Computed values

compound; symmetry; method; result
Mg2Co2Sn; P4/mbm, tetragonal; r2SCAN; states at Fermi level with spin-orbit coupling 0.71 per eV per atom
CaYPt2; Pmn21, orthorhombic; r2SCAN; "wavelength (dip in reflectance) 520 nm; reflectance (dip in reflectance) 45 %"
Sr3PdCu; P21/m, monoclinic; r2SCAN; energy of formation -0.25 eV/atom
Rb3Rh2IrSe6; C2/m, monoclinic; r2SCAN; distance to the next valence band 0.14 eV
Ca2IrSn2; C2/m, monoclinic; r2SCAN; "colour CIELAB (L*) 71; colour CIELAB (a*) 2; colour CIELAB (b*) -3; colour CIELAB (C*) 4"
TlBO2; P41; r2SCAN; energy of formation -1.97 eV/atom
Rb2PtCl4F2; I4/mmm, tetragonal; r2SCAN+rVV10; "energy above hull 43 meV/atom; cohesive energy 3.45 eV/atom; density 4.20 g/cm³; formation energy with spin-orbit coupling -1.812 eV/atom"
CaPdCd2; Pnma, orthorhombic; r2SCAN; "permittivity at 633 nm (ε1) -10; permittivity at 633 nm (ε2) 12"
Ti5VIr6; Immm, orthorhombic; r2SCAN; net moment 0.00 μB/atom
LuPt; Pnma; r2SCAN; "interband ε2 (0.5 eV) 37; interband ε2 (0.75 eV) 35; interband ε2 (1 eV) 41; interband ε2 (1.25 eV) 35; interband ε2 (1.5 eV) 20; interband ε2 (2 eV) 14"
C26H14Cl2N2O4; P-1; r2SCAN+rVV10; "shear modulus 12.8 GPa; Young's modulus 32.9 GPa; Poisson ratio 0.28; density 1.61 g/cm³; hydrostatic bulk modulus 12.6 GPa; universal anisotropy index 25"
KCrH2F6; C2/c, monoclinic; HSE06; theoretical band gap 5.38 eV
CoRu2Ga3; P4/mmm; r2SCAN; "plasma frequency 4.62 eV; rms Fermi velocity 4.08 ×10⁵ m/s; resistivity times mean free path 11.1 ×10⁻¹⁶ Ω m²; lowest plasma frequency 3.70 eV; highest plasma frequency 5.01 eV; resistivity times mean free path along best axis 9.51 ×10⁻¹⁶ Ω m²"
C22H12S4; P-1, triclinic; r2SCAN+rVV10; "nearest neighbours (C–H) 1.08 Å; nearest neighbours (C–C) 1.35 Å; nearest neighbours (C–S) 1.74 Å"
Ca2Mg3Au2In; Cm, monoclinic; r2SCAN; "width of hyperbolic range 0.00 eV; mean interband ε2 from 800 to 2500 nm 37"
MgTiNiIr; F-43m, cubic; r2SCAN; "mean Bader basin volume (Mg) 4.8 Å³; mean Bader basin volume (Ti) 9.4 Å³; mean Bader basin volume (Ni) 15.9 Å³; mean Bader basin volume (Ir) 26.1 Å³"
CaMnN3; Cmcm, orthorhombic; r2SCAN; "absorption of a small sphere in water (400 to 700 nm) 22 μm²/μm³; absorption of a small sphere in water (700 to 1350 nm) 7.0 μm²/μm³"
NiSbO4; Imma, orthorhombic; r2SCAN+U; net moment 0.17 μB/atom
strontium hafnium sulfide; R-3, rhombohedral; r2SCAN+rVV10; "electrons per atom (filled shells, Hf 5d) 2.5; electrons per atom (filled shells, S 3p) 5.0; band centre from the valence band top (filled shells, S 3p) -1.78 eV"
YbMgAu; Pnma, orthorhombic; r2SCAN; energy of formation -0.73 eV/atom
K2Ca2US6; C2/m; r2SCAN+rVV10 shifted to the HSE06 gap; "refractive index at 589 nm (nearly perpendicular to the ab plane) 2.20; refractive index at 589 nm (at 5° from a) 2.34; refractive index at 589 nm (along b) 2.37"
Pd5Bi; Cmmm; r2SCAN; bulk modulus 156 GPa
HfPd2Cu; P4/mmm, tetragonal; r2SCAN; "nearest neighbours (Pd–Pd) 2.67 Å; nearest neighbours (Pd–Cu) 2.72 Å; nearest neighbours (Hf–Pd) 2.78 Å"
ZrCuSiAs-type LaZnAsO; -; r2SCAN; "field gradient Vzz (O) 0.51 ×10²¹ V/m²; field gradient's asymmetry (O) 0.00; quadrupole coupling size (O) 0.318 MHz; highest NQR line (O) 0.096 MHz"